Task: estimate the PBEsol result for tetragonal Y₂ZrSb₃(110) (space group I4/mmm, tetragonal) (12.0 Å film).
Answer: DOS within ~0.2 eV of EF 0.333 states/eV per atom

Task: estimate the PBEsol result for orthorhombic ScCu₂Si(001) (space group Cmcm, orthorhombic) (6.3 Å film).
Answer: DOS within ~0.2 eV of EF 0.652 states/eV per atom

Q: What does HSE06 give for a (10-10) film of RhPdAs (about 11 Å thick (on the ordered crystal's own axes), with Ni for the outermost Pd)?
A: The DOS within ~0.2 eV of EF is 0.196 states/eV per atom.

Q: What does r2SCAN give for tetragonal RuFe₂Al₃(110) (space group P4/mmm, tetragonal) (4.1 Å film)?
A: The DOS within ~0.2 eV of EF is 0.754 states/eV per atom, the near-EF spin polarization is -32.53 % and the highest spin moment of any atom is 2.629 μ_B.

Task: estimate the LDA result for orthorhombic In₂AlN₂P (space group Imm2, orthorhombic).
Answer: DOS within ~0.2 eV of EF 0.133 states/eV per atom

Q: What does HSE06 give for a (010) film of MoRuNi (about 8 Å thick (on the ordered crystal's own axes), with Cu for the outermost Ni)?
A: The DOS within ~0.2 eV of EF is 0.481 states/eV per atom.

Task: estimate the HSE06 result for the (11-20) surface of Co3Ni2Ag (space group P-6m2) (7.6 Å film) (remark: doubtful: the cells may be in different spin or electronic states, so their differences needn't come from the stated change).
Answer: DOS within ~0.2 eV of EF 0.196 states/eV per atom, near-EF spin polarization 24.04 % and highest spin moment of any atom 2.098 μ_B

Task: estimate the HSEsol result for orthorhombic UTcC₂(001) (space group Pnma, orthorhombic) (16.4 Å film).
Answer: DOS within ~0.2 eV of EF 0.642 states/eV per atom

Task: estimate the PBEsol result for a (110) film of Ti3V (about 11 Å thick, with Hf for the outermost Ti) (remark: doubtful: the average over energy may be far from the value at the Fermi level itself, and can even change the other way).
Answer: DOS within ~0.2 eV of EF 1.333 states/eV per atom

Task: estimate the r2SCAN result for the (100) surface of La5SnTe4 (space group I4/m) (10.2 Å film) (remark: doubtful).
Answer: DOS within ~0.2 eV of EF 0.507 states/eV per atom

Q: What does vdW-DF3-opt2 give for tetragonal Ta₂Ge (space group I4/mcm, tetragonal)?
A: The DOS within ~0.2 eV of EF is 0.601 states/eV per atom.

Q: What does OFR2 give for tetragonal V₄W₃Cr (space group P4/mmm, tetragonal)?
A: The DOS within ~0.2 eV of EF is 0.908 states/eV per atom.

Q: What does r2SCAN give for orthorhombic CaAuInGa(010) (space group Cmc2₁, orthorhombic) (10.5 Å film)?
A: The DOS within ~0.2 eV of EF is 0.330 states/eV per atom.

Task: estimate the SG4 result for hexagonal CaPtAs(112̄0) (space group P6̄m2, hexagonal) (6.3 Å film).
Answer: DOS within ~0.2 eV of EF 0.344 states/eV per atom

Task: estimate the MS1 result for cubic MgRuIrGe(110) (space group F4̄3m, cubic) (6.4 Å film).
Answer: DOS within ~0.2 eV of EF 0.691 states/eV per atom

Q: What does PBEsol give for tetragonal SrRh₂SiGe(110) (space group P4/nmm, tetragonal) (4.2 Å film) (remark: doubtful)?
A: The DOS within ~0.2 eV of EF is 0.549 states/eV per atom.